Simulation summary

Calculations on a sheet of Nb2CSe2 [R-3m] (3 layers) with r²SCAN+D3(BJ) yield a density of states within about 0.2 eV of the Fermi energy of 0.229 states/eV per atom.